When TlMg7Be8S16 (P-4) is calculated with r2SCANh, the volume per atom is 18 A^3/atom. When Sc2Mg2Zr4Nb2Al9 (P-6m2, #187) is calculated with r2SCAN (remark: the magnetic order is undecided), the net spin moment is 0.0 μB/atom.